FeB-type titanium monosilicide [#62], (001) plane strained biaxially by +3% | PET-OMat-S (machine-learned potential) | energy relative to the unstrained structure 24.18 meV atom⁻¹ | mean in-plane stress σ∥ (positive = tensile) 8.195 GPa
Ge3 N8 Si3 [#174], (0001) biaxial strain, ε∥ = -3%, ε⊥ = 0 | DFT (PBEsol) | energy relative to the unstrained structure 34.03 meV atom⁻¹ | mean in-plane stress σ∥ (positive = tensile) -16.28 GPa
CoAg3 [Pmm2], -1.5% uniaxial strain along [100] | EAM (force field) | energy relative to the unstrained structure 1.536 meV atom⁻¹ | uniaxial stress (tension positive) -2.145 GPa
WZ indium arsenide, (0001) plane strained biaxially by -4.5% | GFN1-xTB (tight binding) | energy relative to the unstrained structure 30.56 meV atom⁻¹ | mean in-plane stress σ∥ (positive = tensile) -3.897 GPa
C1 Hf1 Ti1 [#160], (0001) plane strained biaxially by -1% | MACE-MPA-0 (machine-learned potential) | energy relative to the unstrained structure 3.213 meV atom⁻¹ | mean in-plane stress σ∥ (positive = tensile) -3.544 GPa
wurtzite cadmium selenide, +0.5% uniaxial deformation along [0001] | DFT (PBE) | energy relative to the unstrained structure 0.082 meV atom⁻¹ | uniaxial stress (tension positive) 0.274 GPa
InGa2AlO6 [Cm], +2% biaxial strain in the (010) plane | MACE-MPA-0 (machine-learned potential) | energy relative to the unstrained structure 7.830 meV atom⁻¹ | mean in-plane stress σ∥ (positive = tensile) 5.284 GPa
alpha-AuO2F6, (001) biaxial strain, ε∥ = +4.5%, ε⊥ = 0 | r2SCAN+D3(BJ) | energy relative to the unstrained structure 3.858 meV atom⁻¹ | mean in-plane stress σ∥ (positive = tensile) 1.748 GPa
Si8C7Ge [Pm], +2% biaxial strain in the (100) plane | PET-OMat-S (machine-learned potential) | energy relative to the unstrained structure 11.01 meV atom⁻¹ | mean in-plane stress σ∥ (positive = tensile) 7.402 GPa
SnWTe4 [P-6m2], +3% biaxial strain in the (0001) plane, other dimensions held | rev-vdW-DF2 (remark: doubtful) | energy relative to the unstrained structure 17.21 meV atom⁻¹
Ni3 Pt1 [#12], -1% uniaxial deformation along [010] | MEAM (force field) | energy relative to the unstrained structure 1.002 meV atom⁻¹ | uniaxial stress (tension positive) -2.713 GPa
Fe4Co3Pd [Im-3m], +3% uniaxial strain along [111], other dimensions held | SevenNet-l3i5 (machine-learned potential) | energy relative to the unstrained structure 9.784 meV atom⁻¹ | uniaxial stress (tension positive) 8.275 GPa